First-principles data

crystal	symmetry	case	theory	remark	result
HfO₂ (hafnia)	Pca2₁, #29	aluminum–tantalum defect pair (Al_{Hf}–Ta_{Hf}), charge -1, spin 1/2, about C1 symmetry, nucleus: Al with 6 O at 1.89 to 2.10 Å, part of the defect, 3.73 Å from the atom with the most spin	DFT-HSE06	the electron may be partly the host's own; the isotropic part lacks core polarization	smallest-magnitude principal component of A(²⁷Al) -0.21 MHz; intermediate-magnitude principal value of the ²⁷Al hyperfine tensor -0.27 MHz; ²⁷Al principal hyperfine constant Aii (largest in magnitude) 0.90 MHz
orthorhombic (Pca2_1) ZrO₂(111) ferroelectric capacitor with Ru(0001) electrodes at zero bias	-	6 cation planes thick, hcp Ru strained to fit the film, abrupt single-domain model, polarization counted from cubic fluorite, with 1 O added for each outermost cation at its top interface, polarized toward the top interface	TASK on r2SCAN+rVV10 geometries	not checked against measurements	top-interface CBO shift from the stoichiometric-interface value 0.39 eV
HfZrO4	Pc	F on O's site next to W on Hf's site, polar orthorhombic phase, Hf and Zr in alternate (001) planes, charge -1, spin 1, on the O site with 2 Hf and 1 Zr at a mean 2.11 Å, about C1 symmetry, nucleus: O with 2 Zr at 2.13 to 2.25 Å, 1 W at 2.15 Å and 1 Hf at 2.21 Å, 2.15 Å from the atom with the most spin	PBEsol on HSE06 geometries	-	isotropic hyperfine parameter a for ¹⁷O -2.10 MHz; anisotropic ¹⁷O hyperfine coupling constant b (A∥ = a + 2b) 2.53 MHz; ¹⁷O nuclear quadrupole coupling e²Qq/h 1.32 MHz; atomic spin population (Voronoi partitioning) 0.091 electrons
wurtzite gallium(III) nitride	P6₃mc, #186	manganese–phosphorus defect pair (Mn_{Ga}–P_{N}), charge +1, spin 3/2, about Cs symmetry, nucleus: P with 1 Mn at 2.21 Å and 3 Ga at 2.25 to 2.26 Å, part of the defect, 2.21 Å from the atom with the most spin	PBEsol on HSE06 geometries	-	atomic spin population (Voronoi partitioning) -0.056 electrons
amorphous In-Ga oxide (In:Ga = 2:1)	-	H atom (neighbours Ga at 1.77 Å (which has 4 O), Ga at 1.79 Å (4 O); nearest O at 2.60 and 2.70 Å) at an O vacancy holding one H (charge +1; as H on metal; the missing O was bonded to 1 In and 2 Ga; nearest metals Ga at 1.8 Å, Ga at 2.0 Å, In at 2.6 Å, In at 3.3 Å and In at 3.3 Å)	LAK on r2SCAN geometries	such values missed their lab check, which had only other elements; a learned potential made the glass	²H QCC (C_Q) 0.070 MHz; electric field gradient asymmetry parameter 0.09
diamond-cubic germanium	Fd3̄m, #227	substitutional cobalt dopant, at the measured lattice, charge 0, spin 1/2, about C3v symmetry, nucleus: Ge with 1 Co at 2.38 Å and 3 Ge at 2.44 to 2.47 Å, 2.38 Å from the atom with the most spin, mean of 3 alike	DD-PBE0 on HSE06 geometries	may be spin-contaminated; the isotropic part lacks core polarization	⁷³Ge isotropic HF parameter a 0.76 MHz; anisotropic ⁷³Ge hyperfine coupling constant b (A∥ = a + 2b) 3.33 MHz
HfSiO₄ (hafnium orthosilicate)	I4₁/amd, #141	silicon–vacancy defect pair (Si_{Hf}–V_{O}), charge -1, spin 1/2, about C1 symmetry, nucleus: O with 1 Si at 1.61 Å and 1 Hf at 2.16 Å, 2.38 Å from the atom with the most spin	DFT-HSE06	-	l = 1 component of the spin population in the atom's PAW sphere 0.041 electrons
tetragonal (P42/nmc) HfO2 with Na on 6.25% of the cation sites and compensating vacancies on 4.69% of the O sites	-	stress-free, one quasi-random Hf30Na2O61 cell	r2SCAN+rVV10	the tetragonal cell is distorted, and is tetragonal only on average	volumetric mass density 10.022 g/cm3; effective polar phonon frequency ω_eff 262 cm⁻¹
clean Mo(110)	-	band of the umbrella of CH3 bonded to O (one mode per cell) at the reacting site before the step OMe* → H2C=O* + H* (earlier: OMe is adsorbed alone), simulation cell of 1.1 nm²	DFT-PBEsol	not checked against measurements	infrared intensity I⊥ (per cell, field perpendicular to the surface plane) 6.1 km/mol
w-indium(III) nitride	-	titanium atom occupying an indium lattice site, direction-averaged, q = +1, n_def = 1e20 cm⁻³, carrier-phonon scattering not included	PBEsol (partly with r2SCAN force constants) + T-matrix and Boltzmann transport	the same calculation in r2SCAN missed its lab check on dopants that give free carriers; the defect's scattering is probably a little low; from a small supercell, whose images affect the defect strongly; the host's gap nearly or wholly closes in this functional	phonon thermal conductivity at 200 K 97.4 W/m·K; phonon thermal conductivity at 400 K 48.9 W/m·K; phonon thermal conductivity at 600 K 32.9 W/m·K
aqueous cleavage of the Hf-O bond of Hf(OH)3-OZr(OH)3 (a cluster model of doped or mixed HfO2) by water	-	hydrolysis in pure water, 3 additional explicit water molecules	ωB97M-V/SMD//B3LYP-D4	this method missed its lab check; includes the metal's uptake of water; the metal may hold too few waters; forms with a further bridge, which can be much lower, were left out	ΔG(separated reactants → reactant complex) at 25 °C -101.4 kJ/mol; Gibbs energy of the activated complex for hafnium–oxygen bond rupture minus that of the isolated reactants at 25 °C -46.6 kJ/mol; ΔGPC relative to isolated reactants (T = 25 °C) -63.5 kJ/mol
clean, distorted cubic TaN(100) surface	-	C atom (bonded to 3 H and O) of intact adsorbed SiMe3(OMe), surface concentration Γ = 0.65 nm⁻²	RPBE ΔSCF on r2SCAN+rVV10 geometries	not checked against measurements; the thin slab distorts; the surface is metastable, as it has a lower form; the slab is probably too thin, so it may be 0.4 eV off; at best metastable, as a reacted form is lower	core-level C 1s binding-energy shift (relative to C bonded to 3 H and O in gaseous SiMe3(OMe), after adding the adsorbate-free surface's work function) -1.40 eV
in-layer H interstitial in free-standing GaS monolayer	-	-	r2SCAN+rVV10 + SOC	one charge is never the lowest in HSE06 (negative U); such values missed their lab check	(+/0) charge transition level above the VBM 1.73 eV; (+/0) charge transition level below the CBM 1.07 eV; ε(+1/0) − E_vac -4.76 eV; (0/-) charge transition level above the VBM 1.41 eV; (0/-) charge transition level below the CBM 1.39 eV; ε(0/-1) − E_vac -5.08 eV
amorphous indium-gallium oxide (1:5 In:Ga)	-	Ga atom (bonded to 4 O; 3.55 Å from the defect) at an O vacancy (charge +2; the missing O was bonded to 3 Ga; nearest metals Ga at 2.2 Å, Ga at 2.6 Å, Ga at 2.9 Å, Ga at 3.1 Å and Ga at 3.1 Å)	DFT-r2SCAN	such values missed their lab check; a learned potential made the glass	⁷¹Ga NMR quadrupolar coupling parameter C_Q -22.3 MHz; electric field gradient asymmetry parameter 0.72
α-gallium(III) oxide	-	phosphorus atom occupying an oxygen lattice site, charge state +5, off-site P (interstitial–vacancy-like), free-carrier scattering neglected, defect concentration 1×10²⁰ cm⁻³	PBEsol (partly with r2SCAN force constants) + T-matrix and Boltzmann transport	the same calculation in r2SCAN missed its lab check on dopants that give free carriers; the defect's scattering is probably a little low	lattice thermal conductivity perpendicular to the c axis at 300 K 9.07 W/m·K; κph(300 K) along c 9.93 W/m·K
α-cristobalite SiO2(101) with 4.9 single silanols per nm²	-	reaction O-Zr(NMe2)3* + OH → O-Zr(NMe2)2(NMeCH2)* + H2O (hydrogen abstraction by a radical; following O-H* + Zr(NMe2)4 → O-Zr(NMe2)3* + HNMe2; the grafted Zr is bonded to one O and one OH of the surface), 1.63 nm² cell	rev-vdW-DF2//r2SCAN+rVV10	not checked against measurements; no saddle was found; the starting surface has a lower form	ΔE‡_overall, largest rise from any state to a subsequent one, desorption step included 0.19 eV